MACE-MPA-0 (machine-learned potential) predicts that hexagonal WRh5 [P-62m] has a shear modulus (Hill average) of 135.1 GPa, a Young's modulus (Hill average) of 351.4 GPa, an elastic constant C11 of 514.6 GPa, an elastic constant C12 of 215.6 GPa, an elastic constant C13 of 179.2 GPa and an elastic constant C33 of 469.3 GPa.